{"compound": "NaFeO2", "space_group": "R-3m, no. 166", "method": "DFT (LDA)", "calculated band gap [eV]": 0.00}